Pt4GeSi3 [Pm], Ga substituting for Si (site 2 of 3), 1 in 12 by PBE → average DOS within approximately ±0.4 eV of the Fermi level 0.246 states/eV per atom
NbSiAs [No. 129], niobium-site zirconium, 1 in 8 by r²SCAN+rVV10 → average DOS within approximately ±0.4 eV of the Fermi level 0.232 states/eV per atom
MgZrNi2In [Cmmm] by r2SCAN → average DOS within approximately ±0.4 eV of the Fermi level 0.566 states/eV per atom
ordered Zr0.5Ti0.5Si [No. 31], neutral zirconium self-interstitial, 32-atom cell by r2SCAN → average DOS within approximately ±0.4 eV of the Fermi level 0.357 states/eV per atom
molybdenum mononitride [No. 38], under -3% of biaxial strain in the (10-10) plane by r2SCAN → average DOS within approximately ±0.4 eV of the Fermi level 0.516 states/eV per atom
ZnAl [R-3m], neutral Al vacancy, 50-atom cell by PBE (remark: doubtful: the k-mesh, or the interpolation on it, may be too coarse) → average DOS within approximately ±0.4 eV of the Fermi level 0.349 states/eV per atom
ordered PtS0.5Se1.5 [No. 156], selenium-site antimony (site 1 of 6), 1 in 18 by GFN1-xTB (tight binding) (remark: doubtful: the average over energy may be far from the value at the Fermi level itself, and can even change the other way) → average DOS within approximately ±0.4 eV of the Fermi level 0.325 states/eV per atom
Sn2CGe [R3m], In substituting for Sn (3-fold site), 1 in 14 by PBE → average DOS within approximately ±0.4 eV of the Fermi level 0.159 states/eV per atom
hcp Pt [P63/mmc], Pd substituting for Pt, 1 in 36 by r2SCAN (remark: doubtful) → average DOS within approximately ±0.4 eV of the Fermi level 1.496 states/eV per atom
Ti2NbVSi8 [No. 25], silicon-site germanium (site 1 of 8), 6.25% Ge by r2SCAN → average DOS within approximately ±0.4 eV of the Fermi level 0.396 states/eV per atom
Hf2Zr2CN3 [No. 160], nitrogen-site selenium (next to 3 Hf and 3 Zr), 1 in 12 by PBE → average DOS within approximately ±0.4 eV of the Fermi level 0.288 states/eV per atom
Ni2RuAl3 [P-3m1] by r2SCAN → average DOS within approximately ±0.4 eV of the Fermi level 0.495 states/eV per atom
MoRu [No. 187], neutral ruthenium vacancy, 36-atom cell by PBE → average DOS within approximately ±0.4 eV of the Fermi level 0.988 states/eV per atom
TiSnSe4 [No. 164], neutral titanium vacancy, 24-atom cell by PBE+D3(BJ) → average DOS within approximately ±0.4 eV of the Fermi level 0.318 states/eV per atom
MgCu2-type ScNi2 by LDA → average DOS within approximately ±0.4 eV of the Fermi level 0.786 states/eV per atom
Ga2AlPSb2 [No. 156], neutral antimony vacancy (next to 3 Al and 1 Ga), 24-atom cell by PBEsol → average DOS within approximately ±0.4 eV of the Fermi level 0.174 states/eV per atom